Calculated properties

We ran WC on the orthorhombic perovskite MgGeO$_{3}$ (001) surface (5.0 Å thick film) and found that its E$_{vac}$ − E$_{CBM}$ is 3.8 eV.
We ran LDA on the Ag$_{2}$Cu$_{3}$Cl$_{4}$Br (11$\bar{2}$0) surface in #160 (5.9 Å thick film) and found that its E$_{vac}$ − E$_{CBM}$ is 4.5 eV.
When a nanosheet of GeTiO$_{3}$ in #148 (1-layer slab) is calculated with MS2, the E$_{vac}$ − E$_{CBM}$ is 3.9 eV.
When the orthorhombic ZnGeN$_{2}$ (100) surface in #33 (10.9 Å thick film) is calculated with GGA-PBEsol, the E$_{vac}$ − E$_{CBM}$ is 4.4 eV.